| crystal | space group | system | method | remark | result | lab value |
|---|---|---|---|---|---|---|
| polar orthorhombic ZrO2 | - | substitutional Ca impurity at the Zr site (CaZr), 12.5% Ca doping | DSH | - | computed maximum gap around the Fermi energy 3.122 eV; computed highest occupied to lowest unoccupied eigenvalue gap 2.055 eV; net spin magnetic moment per cell 2 μB; largest local spin magnetic moment μ_spin 0.719 μB | ZrO2 (phase not stated): band gap 5.8 eV (gate oxide) |
| CsBeBr3 | C2/m, monoclinic | neutral Cs-site vacancy (VCs), calculated in a cell of 40 atoms | TASK | - | computed maximum gap around the Fermi energy 7.886 eV; computed highest occupied to lowest unoccupied eigenvalue gap 0.000 eV | - |
| MnO | R-3m, rhombohedral | with -3.6% equibiaxial strain applied parallel to (0001) | DFT (LDA) | - | computed maximum gap around the Fermi energy 0.997 eV; computed highest occupied to lowest unoccupied eigenvalue gap 0.997 eV | unstrained MnO (manganosite, Fm-3m): band gap 3.6 eV |
| Ag2SiTe3 | P21/c | neutral Si interstitial, 24-atom cell | RS-DDH | - | computed maximum gap around the Fermi energy 0.329 eV; computed highest occupied to lowest unoccupied eigenvalue gap 0.329 eV | - |
| HNiOCl | Cm, monoclinic | substitutional Pd impurity at the Ni site (PdNi), 1-in-9 replacement | hybrid DFT (HSE06) | - | computed maximum gap around the Fermi energy 3.089 eV; computed highest occupied to lowest unoccupied eigenvalue gap 3.089 eV; net spin magnetic moment per cell 14 μB; largest local spin magnetic moment μ_spin 1.712 μB | - |
| MgVO3 | Cmcm, orthorhombic | substitutional N impurity at the O site (N_O) (2-fold site), 1-in-24 replacement | DFT-PBEsol | doubtful | computed maximum gap around the Fermi energy 1.700 eV | - |
| K3BP2 | C2/c, monoclinic | substitutional Se impurity at the P site (SeP), 1-in-8 replacement | HSEsol | - | computed maximum gap around the Fermi energy 1.145 eV; computed highest occupied to lowest unoccupied eigenvalue gap 0.851 eV; net spin magnetic moment per cell 1 μB; largest local spin magnetic moment μ_spin 0.210 μB | - |
| andalusite (Al2SiO5) | - | substitutional Pb impurity at the Al site (PbAl) (5-fold site), 1-in-8 replacement | DFT (LDA) | - | computed maximum gap around the Fermi energy 2.409 eV; computed highest occupied to lowest unoccupied eigenvalue gap 0.000 eV | undoped Al2SiO5 (andalusite, Pnnm): band gap 9.2 eV (300 K, normal-incidence specular reflectance) |
| wakefieldite (YVO4) | - | substitutional Al impurity at the vanadium site (Al_V), 1-in-6 replacement | hybrid DFT (HSE06) | - | computed maximum gap around the Fermi energy 2.817 eV; computed highest occupied to lowest unoccupied eigenvalue gap 0.000 eV; net spin magnetic moment per cell 2 μB; largest local spin magnetic moment μ_spin 0.403 μB | undoped YVO4 (I41/amd): band gap 3.7 eV (phosphor host, Eu activated) |
| InGaSe3 | C2/m | neutral Se vacancy (4-fold site), 30-atom cell | RS-DDH | - | computed maximum gap around the Fermi energy 1.709 eV; computed highest occupied to lowest unoccupied eigenvalue gap 1.709 eV | - |
| Na3Mn2SbO6 | C2/m, monoclinic | neutral Mn-site vacancy (VMn), calculated in a cell of 48 atoms | HISS | - | computed maximum gap around the Fermi energy 3.001 eV; computed highest occupied to lowest unoccupied eigenvalue gap 3.001 eV; net spin magnetic moment per cell 3 μB; largest local spin magnetic moment μ_spin 4.472 μB | - |
| ordered Sc0.5Al0.5N | Pmm2, orthorhombic | neutral Al-site vacancy (VAl) (site 1 of 3), calculated in a cell of 48 atoms | hybrid DFT (HSE06) | - | computed maximum gap around the Fermi energy 1.907 eV; computed highest occupied to lowest unoccupied eigenvalue gap 0.000 eV | - |